DFT-r2SCAN predicts that substitutional Ta on the Al site at the [001](110) unstable stacking fault in cubic RuAl intermetallic (space group Pm3̄m) (remark: this method probably overstates the magnetism) has a Q_Bader(Ta), site nearest the fault plane of 1.33 e, a nearest-neighbor distance of Ta on the site nearest the fault plane of 2.501 Å, a Bader charge of Ta far from the fault of 1.43 e and a nearest-neighbor distance of Ta far from the fault of 2.62 Å.
r2SCAN on r2SCAN+rVV10 geometries gives a Ta atom (bonded to 5 O, and to O of the surface) of intact adsorbed Ta(OEt)5 on α-cristobalite SiO2(101) with 4.9 single silanols per nm² (coverage 0.61 per nm²) a ground-state partial charge on Ta from Bader analysis of 2.92 e, a Bader charge of Ta with the core hole (hole charge included) of 2.78 e and an adsorbate Bader electron gain in the core-hole state (overstates charge transfer) of 0.11.
r2SCAN on r2SCAN+rVV10 geometries gives a surface Ta atom (bonded to 10 Ta, and to 2 O and C of the adsorbate; level with the adsorbate-free surface's top heavy atom) beside reacted acetic acid (split into C2H3O (on Ta) and OH (on Ta)) on adsorbate-free Ta(110) (coverage 0.81 per nm²) (remark: other products may be lower) a ground-state partial charge on Ta from Bader analysis of 0.66 e and a Bader charge of Ta with the core hole (hole charge included) of -0.04 e.
r2SCAN+rVV10 predicts that single Ta atom on freestanding 1T-PtS₂ monolayer with one S vacancy in the top S layer (where it lands from below) has an atoms-in-molecules (AIM) charge on Ta of 1.49 e, a local magnetic moment on the Ta atom from Hirshfeld partitioning of 1.39 μB, a net spin moment of 5 μB, a minimum Ta–S separation of 2.27 Å and a minimum Ta–Pt separation of 2.89 Å.
r2SCAN on r2SCAN+rVV10 geometries gives a surface Ta atom (bonded to 5 N, and to S of the adsorbate; 0.6 Å below the adsorbate-free surface's top heavy atom; one of 2 alike) beside reacted H2S (split into SH (on Ta) and H (on Ta)) on bare cubic TaN(100), distorted (coverage 0.65 per nm²) (remark: the thin slab distorts; the surface is metastable, as it has a lower form; other products may be lower) a ground-state partial charge on Ta from Bader analysis of 1.79 e and a Bader charge of Ta with the core hole (hole charge included) of 1.31 e.
rev-vdW-DF2 predicts that individual Ta atom on a free-standing 1H-TaS₂ monolayer in which O occupies one S site of the upper S plane (where it lands from below) has an atoms-in-molecules (AIM) charge on Ta of 1.31 e, a local magnetic moment on the Ta atom from Hirshfeld partitioning of 0.00 μB, a net spin moment of 0 μB, a minimum Ta–S separation of 2.31 Å and a d_min(Ta-Ta) of 2.62 Å.
r2SCAN on r2SCAN+rVV10 geometries predicts that a Ta atom (bonded to 5 Cl, and to O of the surface) of intact adsorbed TaCl5 on (2×2)-O/Ru(0001) (0.25 ML, hcp hollow) (coverage 0.99 per nm²) has a ground-state partial charge on Ta from Bader analysis of 2.36 e, a Bader charge of Ta with the core hole (hole charge included) of 1.89 e and an adsorbate Bader electron gain in the core-hole state (overstates charge transfer) of 1.17.
DFT-r2SCAN predicts that a Ta atom (bonded to 5 C at 2.16 to 2.29 Å and 1 Hf at 3.08 Å; in the electrode's outer plane) in a stack of monoclinic HfO2(001) between TaC(001) electrodes (remark: one small model of the interface) has a Bader partial charge q of tantalum (ground state) of 1.66 e.